First-principles data

a C dangling bond (backed by three Si, a C adatom over a second-layer C) with added F near the interface of nitrided SiO2 on the polar faces of 4H-SiC, 0.4 Å into the amorphous SiO2 from interface 1, the Si face, (0001), of 4H-SiC against nitrided SiO2 by HSE06 (remark: one site in one model; this method missed its lab check) -> isotropic Si-29 hyperfine coupling of the atom with the most spin (charge state +1) -56.4 MHz